First-principles data

Ge10Se90 glass by r²SCAN+rVV10 (remark: a learned potential made the glass) => mass per unit volume 4.217 g/cm³, E 12.202 GPa, mean coordination 2.200, average nearest-neighbor bond length 2.368 Å, energy of formation 0.000 eV per atom
41ZrO2·33SiO2·26HfO2 glass by r²SCAN+rVV10 (remark: a learned potential made the glass) => volumetric mass density 5.31 g/cm³